[optB86b-vdW] Mn3Sn (space group P63/mmc), (0001) surface, 8.6 Å film: N(E) within ~0.2 eV of E_F = 1.127 states/eV per atom, spin polarization near the Fermi level = -10.71 %, maximum spin magnetic moment on a single atom = 2.843 Bohr magnetons
[optB88-vdW] GeN8Si5 (space group Pm), neutral Ge on the Si site (Ge_Si) (site 5 of 5), 28-atom cell: computed max. energy gap near E_F = 3.894 eV, computed energy gap between occupied and unoccupied states = 3.894 eV
[PBE+D3(BJ)] 3R-moly disulfide (space group R3m), ultrathin sheet, 1 layer: computed E_gap = 1.79 eV
[PBE] Al4AsO16P3 (space group I-4): ρ_calc = 2.267 g/cm³, mean nearest-neighbour (NN) spacing = 1.614 angstrom, cell parameter a = 7.199 angstrom, c = 15.03 angstrom, avg. distance from As to its 4 NNs = 1.712 angstrom, avg. distance from P to its 4 NNs = 1.543 angstrom
[PBE] Ni3Zn2Al (space group P4/mmm), (101) surface, 5.3 Å film: γ_surf = 1.78 J m-2
[PBEsol] trilithium bismuthide (space group P6_3/mmc): E_form = -0.55 eV/atom; vs measured: Li3Bi (Fm-3m): formation enthalpy = -232.3 kJ/mol
[SevenNet-l3i5 (machine-learned potential)] GeNi2Si(010) surface (space group P2_1/m), 8.4 Å film: γ_surf = 1.40 J m-2
[PBE0@PBE] cubic ClCsO4 (space group F-43m): computed lowest direct band-gap energy E_dir = 8.246 eV